compound	symmetry	method	theoretical band gap [eV]	lab value
zinc-blende InP	F-43m	PBEsol+D3(BJ)	0.55	band gap = 1.35 eV (cubic (-43m))
Mg2SiO4	P-3m1	HSE06@PBE	6.60	Mg2SiO4 (forsterite, Pnma): band gap = 8.4 eV (single crystal)